Calculated properties

* In₄Ga₂Te₃Se₃ (P3m1), pressure: 2 GPa: TASK computed band gap 1.2 eV